BaLa$_{2}$Cu$_{2}$O$_{6}$ (#139) / revTPSS / DOS within ~0.4 eV of E$_{F}$: 0.176 states/eV per atom
TaCr5N6 (P-6m2), +3% biaxial strain in the (0001) plane / DFT-PBEsol / DOS within ~0.4 eV of E$_{F}$: 0.741 states/eV per atom
Ta$_{3}$MoS$_{5}$Se$_{3}$ (#8) / PBE+D3(BJ) (remark: doubtful) / DOS within ~0.4 eV of E$_{F}$: 0.545 states/eV per atom
Zr$_{2}$Nb$_{4}$C$_{3}$N$_{3}$ (#156), +1.2% equibiaxial strain in (10-10) / DFT-PBEsol / DOS within ~0.4 eV of E$_{F}$: 0.311 states/eV per atom